r2SCAN+rVV10 run on amorphous Zn62W20Ga18 oxide (remark: a learned potential made the glass) finished: phonon heat capacity Cv(100 K) in the harmonic approximation = 0.201 J/(g K), phonon heat capacity Cv(150 K) in the harmonic approximation = 0.282 J/(g K), phonon heat capacity Cv(200 K) in the harmonic approximation = 0.342 J/(g K), phonon heat capacity Cv(250 K) in the harmonic approximation = 0.386 J/(g K), phonon heat capacity Cv(300 K) in the harmonic approximation = 0.419 J/(g K), phonon heat capacity Cv(400 K) in the harmonic approximation = 0.463 J/(g K)
r2SCAN+rVV10 run on a-AlSiCaOx (Al:Si:Ca = 58:28:14) (remark: a learned potential made the glass) finished: phonon heat capacity Cv(100 K) in the harmonic approximation = 0.255 J/(g K), phonon heat capacity Cv(150 K) in the harmonic approximation = 0.418 J/(g K), phonon heat capacity Cv(200 K) in the harmonic approximation = 0.556 J/(g K), phonon heat capacity Cv(250 K) in the harmonic approximation = 0.669 J/(g K), phonon heat capacity Cv(300 K) in the harmonic approximation = 0.760 J/(g K), phonon heat capacity Cv(400 K) in the harmonic approximation = 0.890 J/(g K)
r2SCAN+rVV10 run on a-TaTiBiOx (Ta:Ti:Bi = 50:30:20) (remark: a learned potential made the glass) finished: phonon heat capacity Cv(500 K) in the harmonic approximation = 0.385 J/(g K), phonon heat capacity Cv(600 K) in the harmonic approximation = 0.398 J/(g K)
r2SCAN+rVV10 run on a-Si-Al-Zr-B-O-N (cation ratio Si:Al:Zr:B = 42:23:23:12, N/(N+O) = 0.44) (remark: a learned potential made the glass) finished: phonon heat capacity Cv(500 K) in the harmonic approximation = 0.796 J/(g K), phonon heat capacity Cv(600 K) in the harmonic approximation = 0.845 J/(g K)
r2SCAN+rVV10 run on amorphous Ge11Se81Te8 (remark: a learned potential made the glass) finished: phonon heat capacity Cv(500 K) in the harmonic approximation = 0.298 J/(g K), phonon heat capacity Cv(600 K) in the harmonic approximation = 0.300 J/(g K)
r2SCAN+rVV10 run on a-ZnSiInGaOx (Zn:Si:In:Ga = 56:24:12:8) (remark: a learned potential made the glass) finished: phonon heat capacity Cv(500 K) in the harmonic approximation = 0.606 J/(g K), phonon heat capacity Cv(600 K) in the harmonic approximation = 0.629 J/(g K)
r2SCAN+rVV10 run on a-SiLiCaOx (Si:Li:Ca = 74:20:6) (remark: a learned potential made the glass) finished: phonon heat capacity Cv(100 K) in the harmonic approximation = 0.293 J/(g K), phonon heat capacity Cv(150 K) in the harmonic approximation = 0.459 J/(g K), phonon heat capacity Cv(200 K) in the harmonic approximation = 0.596 J/(g K), phonon heat capacity Cv(250 K) in the harmonic approximation = 0.709 J/(g K), phonon heat capacity Cv(300 K) in the harmonic approximation = 0.802 J/(g K), phonon heat capacity Cv(400 K) in the harmonic approximation = 0.942 J/(g K)
r2SCAN+rVV10 run on a-B:H (41 at.% H, ρ = 1.820 g/cm³) (remark: a learned potential made the glass; the glass is under strong stress) finished: phonon heat capacity Cv(500 K) in the harmonic approximation = 2.18 J/(g K), phonon heat capacity Cv(600 K) in the harmonic approximation = 2.44 J/(g K)
r2SCAN+rVV10 run on a-Ge–Sb–Se (8 at.% Ge, 40 at.% Sb and 52 at.% Se) (remark: a learned potential made the glass) finished: phonon heat capacity Cv(500 K) in the harmonic approximation = 0.257 J/(g K), phonon heat capacity Cv(600 K) in the harmonic approximation = 0.259 J/(g K)
r2SCAN meta-GGA run on amorphous W56N39Zr5 (remark: a learned potential made the glass) finished: phonon heat capacity Cv(500 K) in the harmonic approximation = 0.203 J/(g K), phonon heat capacity Cv(600 K) in the harmonic approximation = 0.208 J/(g K)
r2SCAN+rVV10 run on amorphous Si95Ba5 oxynitride with 19% N (remark: a learned potential made the glass) finished: phonon heat capacity Cv(500 K) in the harmonic approximation = 0.883 J/(g K), phonon heat capacity Cv(600 K) in the harmonic approximation = 0.943 J/(g K)
r2SCAN+rVV10 run on a-As–Se–S (43 at.% As, 17 at.% Se and 40 at.% S) (remark: a learned potential made the glass) finished: phonon heat capacity Cv(100 K) in the harmonic approximation = 0.258 J/(g K), phonon heat capacity Cv(150 K) in the harmonic approximation = 0.322 J/(g K), phonon heat capacity Cv(200 K) in the harmonic approximation = 0.359 J/(g K), phonon heat capacity Cv(250 K) in the harmonic approximation = 0.380 J/(g K), phonon heat capacity Cv(300 K) in the harmonic approximation = 0.392 J/(g K), phonon heat capacity Cv(400 K) in the harmonic approximation = 0.406 J/(g K)